We ran HSE06-D3(BJ) on r²SCAN+rVV10 geometries on one He atom on free-standing monolayer 1H-MoS2 with a vacancy of one Mo and all its six S neighbours (remark: r2SCAN+rVV10 missed its lab check on the few such cases measured; the empty opening is metastable; partly strain, at r2SCAN+rVV10's lattice constant) and found that its potential energy at the permeation saddle point relative to infinite gas–sheet separation is 0.23 eV and its penetration barrier relative to the physisorption minimum is 0.25 eV.

We ran RPBE-D3(0) on r²SCAN+rVV10 geometries on one H$_2$ molecule on free-standing monolayer H-phase MoS$_2$ with a hole of one hexagonal ring (three Mo and three S columns) (remark: r2SCAN+rVV10 missed its lab check on the few such cases measured; the empty sheet may be in a higher spin state; one such state, which may not be the lowest) and found that its E(chemisorbed) − E(free gas) is -0.49 eV.

When one H$_2$ molecule on free-standing 1L 1H-MoSe$_2$ with a monovacancy of Se in the top Se sublayer is calculated with RPBE-D3(0) on r²SCAN+rVV10 geometries (remark: r2SCAN+rVV10 missed its lab check on the few such cases measured; one such state, which may not be the lowest), the energy of the dissociated, chemisorbed fragments relative to the free molecule is 0.202 eV.

When one H$_2$S molecule interacting with a free-standing graphene sheet with a naphthalene-shaped ten-atom vacancy whose 8 edge atoms are each bonded to one H atom is calculated with HSE06-D3(BJ) on r²SCAN+rVV10 geometries (remark: r2SCAN+rVV10 missed its lab check on the few such cases measured; a lower path may be missing; partly strain, at r2SCAN+rVV10's lattice constant), the potential energy at the permeation saddle point relative to infinite gas–sheet separation is 0.44 eV and the penetration barrier relative to the physisorption minimum is 0.71 eV.

We ran RPBE-D3(0) on r²SCAN+rVV10 geometries on one Ne atom on free-standing graphene with a divacancy whose 4 rim atoms are replaced by N (remark: r2SCAN+rVV10 missed its lab check on the few such cases measured; partly strain, at r2SCAN+rVV10's lattice constant) and found that its potential energy at the permeation saddle point relative to infinite gas–sheet separation is 3.26 eV and its penetration barrier relative to the physisorption minimum is 3.31 eV.